Within SevenNet-l3i5 (machine-learned potential), a neutral Al antisite on the Pt site (5-fold site) in tetragonal BaPt2Al2 [P4/nmm, tetragonal] (30-atom cell, from the pure elements) is found to have a formation energy of 1.98 eV.
the tetragonal NaLiSeO4 (100) surface [I-4, tetragonal] (10.5 Å film) was studied in HSE06, where its calculated smallest direct gap equals 5.920 eV.
Within r2SCAN, Mo substituting for W in Ti3WAl2 [P4/mmm] (1 in 4) is found to have a lattice constant a of 3.232 Å, a lattice constant c of 9.240 Å, a mean distance from the doped site to its 14 nearest neighbours of 2.898 Å and a change in volume per atom of -0.022 %.
Li incorporated on the Ga sublattice in tetragonal MnRh2Ga [P4/mmm, tetragonal] (1 in 8) was studied in r2SCAN, where its substitution energy equals 1.42 eV.
Within r2SCAN, the hexagonal Mn3Sn (0001) surface [P6_3/mmc, hexagonal] (6.4 Å film) (remark: doubtful) is found to have a work function of 4.29 eV.
tetragonal SrAgGe3 [I4mm, tetragonal] was studied in optPBE-vdW, where its density of states within about 0.4 eV of the Fermi level equals 0.307 states/eV per atom.
monoclinic SrYAuSe2S [Pm, monoclinic] was studied in r2SCAN, where its electron effective mass equals 0.37 electron masses.
orthorhombic Ga3BP4 [Pmm2, orthorhombic] was studied in r2SCAN, where its volume equals 17.8 Å³ per atom.
A neutral Zn vacancy in Ni3Zn [I4/mmm] (32-atom cell) was studied in BEEF-vdW, where its density of states within about 0.4 eV of the Fermi level equals 1.159 states/eV per atom, its spin polarisation near the Fermi level equals -39.48 %, its net spin moment of the cell equals 8.786 μB and its largest spin moment on one atom equals 0.472 μB.
A free-standing 2D crystal of monoclinic Ge2ZrF8 [C2/m, monoclinic] (3 layers) was studied in vdW-DF2, where its hole mass (harmonic mean over directions) equals 1.691 m_e.
Within rev-vdW-DF2, Ge incorporated on the Si sublattice in hexagonal Co3Si [P6_3/mmc, hexagonal] (1 in 6) is found to have a density of states within about 0.4 eV of the Fermi level of 1.351 states/eV per atom.
Within r2SCAN, hexagonal PtNi6Sn [P-6m2, hexagonal] is found to have a lattice constant a of 5.164 Å and a lattice constant c of 4.228 Å.
Within HSE06, a neutral B vacancy in rhombohedral CrGaB2O6 [R-3, rhombohedral] (40-atom cell) is found to have a calculated gap between filled and empty levels of 2.243 eV, a net spin moment of the cell of 9 μB and a largest spin moment on one atom of 2.887 μB.
the wolframite-type GaTaO4 (010) surface (16.7 Å film) was studied in SOGGA, where its ionization energy equals 7.43 eV.
Within PBEsol, rhombohedral FeCu2Al4 [R-3m, rhombohedral] is found to have a volume of 13.6 Å³ per atom.
Mg incorporated on the Zn sublattice in hexagonal ZnTe [P6_422, hexagonal] (1 in 12) was studied in r2SCAN+rVV10, where its substitution energy equals -0.99 eV.